Simulation summary

When the aqueous conversion of [Zn(C2H6O7P2)(H2O)4] (octahedral, singlet, ligand bound by 2 phosphoryl O, protonated at alcohol O and phosphoryl O ×2) to [Zn(C2H6O7P2)(H2O)4] (trigonal bipyramidal, singlet, ligand bound by 1 phosphoryl O, protonated at alcohol O and phosphoryl O ×2) (ligand, in any protonation state: 1-hydroxyethane-1,1-diphosphonate) is calculated with r2SCAN-D4/SMD//B3LYP-D4 with no outer waters (remark: not checked against measurements), the Gibbs energy change under standard-state conditions at 25 °C is 5.9 kJ mol⁻¹.

When the (10-10) surface of NbSi2 in P6422 (outer planes as cut: Nb/Si2/Si/Nb2 at depths of 0.0/0.7/1.3/2.1 Å) is calculated with rev-vdW-DF2 (remark: not checked against measurements), the electron work function is 3.87 eV. When NbSi2 (P6222) is measured, the work function is 4.34 eV.

We ran r2SCAN-D4//ωB97X-D3(BJ) on gaseous SnH2(vinyl) (name: dihydrido(vinyl)tin) (remark: not checked against measurements) and found that its VIE is 7.80 eV, its AIE is 7.10 eV, its vertical electron affinity (VEA) is 1.20 eV, its adiabatic electron affinity is 1.82 eV and its VDE (anion) is 2.30 eV.

When the reaction NH2* + H* → NH* + H2(g) (elimination from an adsorbed fragment; the group's H leaves with the other site's H) at two neighbouring top atoms (Ga-NH2 and Ga-H) on otherwise H-covered GaN(0001) (H on three top atoms in four, 1.05 nm² cell) is calculated with HSE06-D3(BJ)//r2SCAN+rVV10 (remark: not checked against measurements; the surface rearranged as it relaxed), the activation energy E_a is 2.01 eV and the barrier for the back reaction of the adsorbed products is 0.68 eV.

We ran PBE0-D3(BJ) on the gas-phase reaction Hf(iPr)(OMe)3 → Hf(OMe)3 + iPr and found that its d(Hf-C) to the leaving ligand in the reactant is 2.228 Å, its total Wiberg-Mayer bond index to the leaving ligand is 0.79, its relaxed force constant of the cleaved bond, before cleavage is 183 N/m, its Bader fragment charge of the leaving ligand before dissociation is -0.55 e and its bond snapping energy (electronic, unrelaxed fragments) is 321 kJ mol⁻¹.

We ran DFT-PBEsol on hydrogen atoms inserted at random interstitial positions in Ir in #225 (5.8 per 100 lattice sites) and found that its N(E_F) is 0.84 states/(eV atom).

When AlFI_ads → AlF_ads + I_ads on aluminum-terminated Al3Ta(110) is calculated with RPBE//rev-vdW-DF2 (remark: this method puts whole depositions too far uphill), the reaction energy with each species adsorbed separately is 0.28 eV.

We ran RPBE on r2SCAN+rVV10 geometries on a ferroelectric Pca2_1 Hf0.5Zr0.5O2(111) film sandwiched between Ru(0001) electrodes under short-circuit conditions (6 cation planes thick, ordered alloy, hcp Ru strained to fit the film, abrupt single-domain model, polarization counted from cubic fluorite, polarized from bottom to top, with one added H atom just under cation plane 3 from the bottom (by its place in the cubic fluorite), one per 45 Å², neutral cell) (remark: not checked against measurements) and found that its formation energy of the added H (relative to H2 at 0 K, uncorrected) is 1.12 eV.

When a free-standing HfO2 slab (parent phase: cubic Fm-3m, orientation: (111), cation layers: 2) (bare) is calculated with r2SCAN+rVV10 (remark: not checked against measurements), the bond length averaged over cation layer 1 as counted from each of the two surfaces is 2.173 Å.

We ran r2SCAN+rVV10//rev-vdW-DF2 on the reaction Al(N(CH3)2)2(Me-amd)* → Al(N(CH3)2)(Me-amd)* + N(CH3)2* on Al-terminated RuAl(100) (Me-amd: N,N'-dimethylacetamidinate) (remark: the same calculation in rev-vdW-DF2 missed its lab check) and found that its activation energy from the adsorbed reactant is 1.12 eV and its energy of the activated complex relative to the reactant in the gas phase is -1.89 eV.

We ran DFT-HSE06 on h-BN (monolayer, free-standing), defect: Ag_B (remark: depends on the cell's size; a lower bound, as the guest's own compounds aren't counted; not checked against measurements) and found that its E^f(q = 0) at the B-rich limit, Ag chemical potential set by bulk fcc Ag is 9.60 eV and its E^f(q = 0) at the N-rich limit, Ag chemical potential set by bulk fcc Ag is 6.93 eV.

When Sn on Zn's site in zinc-blende ZnSe in F-43m is calculated with DFT-r2SCAN, the number of unpaired spins in charge state +2 is 0.0, the number of unpaired spins in charge state +1 is 1, the number of unpaired spins in charge state 0 is 0.0 and the local magnetic moment on the Sn atom in charge state +1, within its PAW sphere is 0.18 μB.

When WO2Br2 adsorbed on W(110) is calculated with RPBE//rev-vdW-DF2 (remark: the same calculation in rev-vdW-DF2 missed its lab check; a bond is so stretched that an adsorbate may be little more than its pieces), the binding energy to the surface (negative if bound) is -2.95 eV and the E_form using solid W and HBr, H2O and H2 gases as references is -4.02 eV.

We ran r2SCAN+rVV10 on a C atom (in C9H16HfN2; bonded to H, 2 C and Hf; one of 5 alike) of the adsorbed product of the step O-Hf(C5H5)(NMe2)2* + H → O-Hf(C5H5)(NMe2)(NMeCH2)* + H2 (earlier: HfCp(NMe2)3 binds at O-H and loses NMe2 as HNMe2) on α-cristobalite SiO2(101) surface with 4.9 single silanol groups per nm² (coverage 0.61 per nm²) (remark: the product may have lower forms) and found that its r(C-H) is 1.08 Å, its d_C-C is 1.42 Å, its r(C-Hf) is 2.49 Å and its height relative to the topmost heavy atom of the surface before adsorption is 2.7 Å.

When an O atom (in C8H10O2Ru; bonded to C, and to Ti of the surface; O-C 1.19 Å, O-surface Ti 2.24 Å) of the adsorbed product of the step Ru(dmbd)(CO)3 → Ru(dmbd)(CO)2* + CO* (dmbd = 2,3-dimethylbutadiene) on clean (100) surface of TiN (coverage 0.86 per nm²) is calculated with r2SCAN ΔSCF on r2SCAN+rVV10 geometries (remark: its lab check passed, but had no case like this; the product may have lower forms), the BE(O 1s) relative to the Fermi edge with single-line experimental calibration is 532.99 eV.

We ran transition-state theory on rev-vdW-DF2//r2SCAN+rVV10 on bis(ethylcyclopentadienyl)ruthenium adsorbed on a full inhibitor layer of hexafluoroacetylacetone (enol) (bound by Hhfac → C5HO2F6* + ½ H2; 2.5 per nm²), less one molecule per cell, on clean (0001) surface of ruthenium (1.57 nm² cell) (remark: not checked against measurements; with estimated vibrations) and found that its k_B T² d ln k_des/dT for molecular desorption at 250 °C is 1.22 eV, its log10 of the molecular desorption rate constant in s⁻¹ at 150 °C is 3.9, its log10 of the molecular desorption rate constant in s⁻¹ at 250 °C is 6.8 and its log10 of the molecular desorption rate constant in s⁻¹ at 350 °C is 8.6.